DFT results

When Fe substituting for Mo in Mo2ReSnS8 in Imm2 (1 in 4) is calculated with r²SCAN+rVV10, the cell parameter a is 3.214 Å, the b-axis lattice constant is 24.16 Å, the lattice parameter c is 5.863 Å, the doped-site bond distance d_avg, averaged over the 6 nearest neighbours is 2.320 Å and the volume change per atom is -0.731 %.

We ran HSE06 hybrid DFT on ScGeNbO6 in P42nm and found that its cell parameter a is 4.645 Å and its lattice parameter c is 9.105 Å.

We ran r2SCAN meta-GGA on ZnIr3 in I4/mmm, tetragonal and found that its cell parameter a is 3.840 Å and its lattice parameter c is 7.581 Å.

We ran r2SCAN meta-GGA on Pd substituting for Ti in rhombohedral BaTiO3 in R3m (1 in 9) and found that its cell parameter a is 5.672 Å, its lattice parameter c is 6.969 Å, its doped-site bond distance d_avg, averaged over the 6 nearest neighbours is 2.037 Å and its volume change per atom is -0.615 %.

When a tellurium atom occupying a sulfur lattice site (site 6 of 6) in TiHfS3Se in Cm, monoclinic (1 in every 18 substituted) is calculated with r²SCAN+D3(BJ), the cell parameter a is 13.36 Å, the b-axis lattice constant is 3.572 Å, the lattice parameter c is 12.36 Å, the doped-site bond distance d_avg, averaged over the 3 nearest neighbours is 2.809 Å and the volume change per atom is 2.008 %.

When a fluorine atom occupying an oxygen lattice site (site 3 of 6) in VIn2ZnO6 in P1, triclinic (1 in every 18 substituted) is calculated with HSE06 hybrid DFT (remark: doubtful: the cells may differ in a second way, such as a distortion that only some of them made, so their differences needn't come from the stated change), the cell parameter a is 5.408 Å, the b-axis lattice constant is 5.222 Å, the lattice parameter c is 5.785 Å and the doped-site bond distance d_avg, averaged over the 4 nearest neighbours is 2.318 Å.

When Mg substituting for Si (site 2 of 3) in orthorhombic BaSi2 in Pnma (1 in 16) is calculated with r2SCAN meta-GGA, the cell parameter a is 8.959 Å, the b-axis lattice constant is 6.874 Å, the lattice parameter c is 11.58 Å, the doped-site bond distance d_avg, averaged over the 3 nearest neighbours is 2.683 Å and the volume change per atom is 0.460 %.

When a mercury atom occupying a gallium lattice site in Ga2Ru3Mg3B in P31m, trigonal (1 in every 6 substituted) is calculated with r2SCAN meta-GGA, the cell parameter a is 6.887 Å, the lattice parameter c is 3.092 Å, the doped-site bond distance d_avg, averaged over the 9 nearest neighbours is 2.716 Å and the volume change per atom is 1.808 %.

When a silicon atom occupying a germanium lattice site in Ni2FeGeO6 in R3, rhombohedral (1 in every 4 substituted) is calculated with r2SCAN meta-GGA, the cell parameter a is 4.917 Å, the lattice parameter c is 13.49 Å, the doped-site bond distance d_avg, averaged over the 6 nearest neighbours is 1.804 Å and the volume change per atom is -1.088 %.

We ran r²SCAN+rVV10 on a rhenium atom occupying an antimony lattice site (next to 6 Se) in Sb2Se2Te in R3m, rhombohedral (Re doping level: 25%) and found that its cell parameter a is 4.009 Å, its lattice parameter c is 28.61 Å, its doped-site bond distance d_avg, averaged over the 6 nearest neighbours is 2.588 Å and its volume change per atom is -8.246 %.

We ran r2SCAN meta-GGA on P substituting for Te in Cd2HgSeTe2 in C2 (1 in 8) and found that its cell parameter a is 7.585 Å, its b-axis lattice constant is 4.454 Å, its lattice parameter c is 10.21 Å, its doped-site bond distance d_avg, averaged over the 4 nearest neighbours is 2.543 Å and its volume change per atom is -3.299 %.

We ran r2SCAN meta-GGA on BaLaTe2 in R3m and found that its cell parameter a is 4.631 Å and its lattice parameter c is 24.97 Å.

When W6Ag in C2/m is calculated with r2SCAN meta-GGA, the cell parameter a is 9.490 Å, the b-axis lattice constant is 4.498 Å, the lattice parameter c is 5.296 Å, the theoretical density is 17.88 g/cm^3, the average nearest-neighbour interatomic distance is 2.708 Å and the β angle of the conventional unit cell is 95.88 deg.

We ran r2SCAN meta-GGA on a manganese atom occupying a tantalum lattice site in D022 Al3Ta in I4/mmm, tetragonal (Mn doping level: 20%) and found that its cell parameter a is 3.834 Å, its lattice parameter c is 8.414 Å, its doped-site bond distance d_avg, averaged over the 12 nearest neighbours is 2.771 Å and its volume change per atom is -1.179 %.

We ran r2SCAN meta-GGA on RuTiP in P31m, trigonal and found that its cell parameter a is 6.222 Å and its lattice parameter c is 3.664 Å.

We ran r2SCAN meta-GGA on a nitrogen atom occupying an oxygen lattice site (3-fold site) in Ni4MgO8 in R-3m, rhombohedral (1 in every 16 substituted) (remark: not the ground state) and found that its cell parameter a is 5.660 Å, its lattice parameter c is 14.53 Å, its doped-site bond distance d_avg, averaged over the 3 nearest neighbours is 1.860 Å and its volume change per atom is 0.098 %.

When Sb substituting for Se (next to 3 Pt) in Sn3PtS6Se2 in P3m1 (1 in 6) is calculated with r²SCAN+D3(BJ), the cell parameter a is 3.690 Å, the lattice parameter c is 23.36 Å, the doped-site bond distance d_avg, averaged over the 3 nearest neighbours is 2.621 Å and the volume change per atom is 0.516 %.

We ran r2SCAN meta-GGA on TaFeSr2O6 in Fm-3m, cubic (remark: not the ground state) and found that its cell parameter a is 7.954 Å.

When an oxygen atom occupying a nitrogen lattice site (next to 3 Mo and 3 W) in MoW2TaN4 in P-6m2, hexagonal (1 in every 16 substituted) is calculated with r2SCAN meta-GGA, the cell parameter a is 2.874 Å, the lattice parameter c is 11.58 Å, the doped-site bond distance d_avg, averaged over the 6 nearest neighbours is 2.332 Å and the volume change per atom is 1.273 %.

We ran r2SCAN meta-GGA on a lead atom occupying a germanium lattice site in Ir2LaGeP in Cmme, orthorhombic (1 in every 6 substituted) and found that its cell parameter a is 5.901 Å, its b-axis lattice constant is 5.908 Å, its lattice parameter c is 10.32 Å, its doped-site bond distance d_avg, averaged over the 4 nearest neighbours is 2.701 Å and its volume change per atom is 1.952 %.

When a cadmium atom occupying a copper lattice site in ZnCuLa4 in P4/mmm, tetragonal (1 in every 4 substituted) is calculated with r2SCAN meta-GGA, the cell parameter a is 3.829 Å, the lattice parameter c is 12.40 Å, the doped-site bond distance d_avg, averaged over the 8 nearest neighbours is 3.279 Å and the volume change per atom is 0.863 %.

We ran r2SCAN meta-GGA on TiTaAl in P63/mmc and found that its cell parameter a is 4.584 Å, its lattice parameter c is 5.457 Å, its theoretical density is 8.553 g/cm^3, its average nearest-neighbour interatomic distance is 2.674 Å and its shortest interatomic contact is 2.647 Å.

When a sulfur atom occupying a selenium lattice site in ZnCuCsSe2 in Cmme, orthorhombic (S doping level: 25%) is calculated with HSE06 hybrid DFT, the cell parameter a is 6.277 Å, the lattice parameter c is 6.224 Å, the doped-site bond distance d_avg, averaged over the 3 nearest neighbours is 2.310 Å and the volume change per atom is -2.404 %.

When ZnRuSr2O6 in C2/m, monoclinic is calculated with r2SCAN meta-GGA, the cell parameter a is 9.629 Å, the b-axis lattice constant is 5.553 Å and the lattice parameter c is 5.620 Å.

When a tantalum atom occupying a niobium lattice site in MoNbSe2Te2 in P-6m2, hexagonal (1 in every 4 substituted) is calculated with r²SCAN+rVV10, the cell parameter a is 3.503 Å, the lattice parameter c is 13.50 Å and the volume change per atom is 0.200 %.

When Ag12InSn3 in P4/mmm is calculated with r2SCAN meta-GGA, the cell parameter a is 4.183 Å and the lattice parameter c is 17.12 Å.

When Ag12Ba in C2/m, monoclinic is calculated with r2SCAN meta-GGA, the cell parameter a is 11.11 Å, the b-axis lattice constant is 9.610 Å and the lattice parameter c is 5.579 Å.

We ran r2SCAN meta-GGA on an aluminum atom occupying a manganese lattice site (site 2 of 2) in alpha-MoMnO4 in C2/m, monoclinic (Al doping level: 25%) (remark: not the ground state) and found that its cell parameter a is 10.10 Å, its b-axis lattice constant is 9.422 Å, its lattice parameter c is 7.092 Å, its doped-site bond distance d_avg, averaged over the 6 nearest neighbours is 1.944 Å and its volume change per atom is -5.165 %.

We ran HSE06 hybrid DFT on Ga2Sc2GeO8 in C2/m, monoclinic and found that its cell parameter a is 11.44 Å, its b-axis lattice constant is 3.005 Å and its lattice parameter c is 9.881 Å.

We ran r2SCAN meta-GGA on Ti2HfScSb2 in I4mm, tetragonal and found that its cell parameter a is 3.991 Å and its lattice parameter c is 15.42 Å.

We ran DFT (PBEsol) on a rhodium atom occupying a lithium lattice site (site 2 of 2) in Föppl-structure LiO (1 in every 16 substituted) and found that its cell parameter a is 3.002 Å, its lattice parameter c is 8.682 Å, its doped-site bond distance d_avg, averaged over the 6 nearest neighbours is 1.966 Å and its volume change per atom is 5.965 %.

When a silver atom occupying a platinum lattice site (14-fold site) in Al4NiPt3 in P4/mmm, tetragonal (1 in every 12 substituted) is calculated with r2SCAN meta-GGA, the cell parameter a is 5.944 Å, the lattice parameter c is 3.136 Å, the doped-site bond distance d_avg, averaged over the 14 nearest neighbours is 2.848 Å and the volume change per atom is 0.562 %.